Within ωB97X-D3(BJ), the gas-phase ligand exchange Hf(CH3O)4 + Al(CH3)3 → Hf(CH3O)3(CH3) + Al(CH3O)(CH3)2 is found to have a Hf-C distance (new bond, first product) of 2.24 angstrom, a Mayer bond order of the first product's new hafnium–carbon bond of 0.98, a charge on Hf in the first product from Hirshfeld population analysis of 0.84 e, a new Al–O bond length in the second product of 1.70 angstrom, a Mayer bond order (MBO) of the newly formed Al–O bond in the second product of 1.14 and a Hirshfeld partial charge q(Al) in the second product of 0.62 e. CHC(C)CHCHC adsorbed on Si-terminated NiSi2(111) was studied in r²SCAN+rVV10//rev-vdW-DF2 (remark: the same calculation in rev-vdW-DF2 missed its lab check; the surface itself rearranges), where its ΔE_form (ref. CH4(g) and H2(g)) equals 9.95 eV. One HCl molecule in amorphous Si40C44H60 (SiC:H, [H] = 42 at.%) (min.-energy site, 1 cell, d(center–nearest atom) = 1.76 Å in pristine glass, min. contact d(H···H) = 1.44 Å) was studied in r²SCAN+rVV10 (remark: not checked against measurements; the glass is a bond-switching model; for the intact gas, which may also react with the glass), where its dissolution energy (referenced to the free gas, negative if favorable) equals 0.24 eV and its ΔZPE of dissolution equals 0.06 eV. Within PBE0-D3(BJ)/SMD//B3LYP-D4, the cleavage of the Ti–O bond by aqueous F⁻ in the TiF3-OTi(OH)3 cluster model of TiO2 (extra explicit waters: 3, etchant: 1 M, path: new group binds to the metal first) (remark: this method missed its lab check; the change with temperature is unreliable; the metal has fewer neighbors than in many solids, so may react far more easily than its film; the metal may hold too few waters; ωB97M-V's barriers on metals are below measured ones; forms with a further bridge, which can be much lower, were left out) is found to have a per-bond log10 TST rate (rate in s⁻¹) for 1 M etchant at T = 80 °C of 6.1. Within HISS, C substituting for O in beta-gallium oxide (O site with 3 Ga ligands, mean bond length 1.91 Å, net spin moment 0 μB when the charge is +4 and 1 μB when it is +3, metastable geometry at charge +4) (remark: it has rearranged away from the named sites; one charge is never the lowest (negative U); an unsure charge correction; the host also self-traps holes; such values missed their lab check) is found to have an Eem^vert (h⁺ capture, initial q = +3) of 1.18 eV and a vertical excitation energy from the VBM to the defect level, initial charge state +4 of 4.52 eV. Within ωB97X-D3(BJ), the gas-phase oxidative addition Rh(MeCp) + Si2H6 → Rh(MeCp)(SiH3)2 is found to have a Hirshfeld charge of Rh in the first reactant of 0.23 e, a length of the Si-Si bond of the second reactant that undergoes reaction of 2.33 angstrom, a MBO of the reacting Si–Si bond in reactant 2 of 0.95 and a Hirshfeld charge q(Si) at the reaction centre of the second reactant of 0.2 e. Within PBEsol ΔSCF on r²SCAN geometries, interstitial Ni paired with substitutional B in silicon (charge -1, atom: B with 1 Ni at 2.02 Å and 4 Si at 2.03 to 2.14 Å, part of the defect) (remark: such values missed their lab check, which had only other elements; one k-point can split like atoms by about 0.3 eV) is found to have a B 1s core-level binding energy shift relative to substitutional B on the Si site in charge state -1 of 0.23 eV. Within r2SCAN, Si on C's site next to interstitial C in 4H-SiC (P63mc) (4H polytype, charge 0, on the C site with 4 Si at 1.89 Å) (remark: such values missed their lab check; the frozen core may make Si's shifts 10 to 20% too large) is found to have a Si 2p EB(defective) − EB(pristine) in the initial-state picture for an atom 3.5 Å from the defect centre of -0.28 eV, a Si 2p EB(defective) − EB(pristine) in the initial-state picture for an atom 3.6 Å from the defect centre of -0.32 eV and a Si 2p EB(defective) − EB(pristine) in the initial-state picture for an atom 4.2 Å from the defect centre of -0.30 eV. fluorite-type lanthanum dihydride (Fm-3m) was studied in PBEsol, where its length of lattice vector a equals 5.596 angstrom. In the lab, LaH2 (Fm-3m) shows a = 5.667 Å (fluorite, X-ray diffraction). Within r²SCAN+rVV10, the Mo_4 cluster on Ru(0001) with a 1/4 ML (2×2) O overlayer in hcp hollow sites (lowest-lying isomer found, unreacted with the support) (remark: this method missed its lab check; a larger cell may hold a lower, longer shape; rests on an intact structure that is metastable against reacting with the surface; the slab's magnetism may be an artefact) is found to have a cluster binding energy per atom vs. separated adatoms on the surface (positive = bound) of 0.78 eV, an energy required to detach a single atom from the cluster onto the bare surface as an isolated adatom of 1.06 eV, an energy per atom relative to the bulk metal of 1.51 eV, an Eb = (E_slab + n E_atom − E_cluster/slab)/n of 4.48 eV and an energy to split into supported clusters of 2 and 2 atoms of 1.30 eV. Within transition-state theory on optB88-vdW//r²SCAN+rVV10, the reaction N-H* + Si2Cl6 → N-Si(SiCl3)Cl2* + HCl on non-crystalline Si3N4 with 4.3 surface NH2 and 4.3 surface NH per square nanometer (in-plane cell area 1.16 nm², pressure of the gas 10 Pa) (remark: r2SCAN+rVV10 missed its lab check on sticking probabilities; includes a surface proton's move; its edge-sharing tetrahedra may be unusually reactive; one patch of a glass that a learned potential made; the adsorbed by-product has given its proton to another atom; the slab has a lower form) is found to have a log10(r_net / s⁻¹) per site at 150 °C, competing reactions neglected of 4.0, a log10(r_net / s⁻¹) per site at 250 °C, competing reactions neglected of 3.2, a log10(r_net / s⁻¹) per site at 350 °C, competing reactions neglected of 2.3 and a log10(r_net / s⁻¹) per site at 450 °C, competing reactions neglected of 1.7. Within ωB97M-V/SMD//B3LYP-D4 with no outer waters, the neutral complex [Mn(C6H4O2)(H2O)4] in water (octahedral, sextet, ligand bound by 2 phenolic O; ligand, in any protonation state: catecholate) is found to have a Wiberg bond order from Mn to the ligand's phenolic O of 0.24, a smallest Mn–O(water) Wiberg bond index (WBI) of 0.12 and a greatest Mn–Ow Wiberg index among the water ligands of 0.13. Within r²SCAN+rVV10//rev-vdW-DF2, SiF4 adsorption on Ru/Si-terminated CsCl-type RuSi(110) (remark: the same calculation in rev-vdW-DF2 missed its lab check on binding energies) is found to have a harmonic Gibbs free energy of adsorption at 10 Pa and 200 °C of 0.80 eV, a harmonic Gibbs free energy of adsorption at 10 Pa and 300 °C of 1.01 eV and a harmonic Gibbs free energy of adsorption at 10 Pa and 400 °C of 1.21 eV. Within RPBE + Boltzmann transport with electron-phonon scattering, niobium monosulfide (P-6m2) (remark: the same calculation in r2SCAN missed its lab check on Hall coefficients for a constant mean free path) is found to have a weak-field ordinary Hall coefficient at 295 K with the magnetic field along the a axis of -0.199 ×10⁻¹⁰ m³/C, a 295 K low-field ordinary Hall coefficient (B along c, electrons negative, holes positive) of -1.49 ×10⁻¹⁰ m³/C, an ordinary Hall coefficient R0 in the weak-field limit at 295 K, averaged over directions (negative for electron-like carriers) of -0.628 ×10⁻¹⁰ m³/C and a phonon-limited Hall mobility at 295 K from direction-averaged transport coefficients of 3.1 cm2/V·s. Within PBE0-D3(BJ)//ωB97X-D3(BJ), the gas-phase dissociative electron attachment e⁻ + Nb(vinyl)F4 → NbF4 + C2H3⁻ (remark: not checked against measurements) is found to have a reaction threshold energy from thermochemistry at 0 K of 2.13 eV. Within rev-vdW-DF2, AlHI_ads → AlI_ads + H_ads on aluminum-terminated theta-phase CuAl2(001) (remark: this method puts whole depositions too far uphill) is found to have a reaction energy relative to isolated adsorbed species, without coadsorbate interactions of 0.21 eV.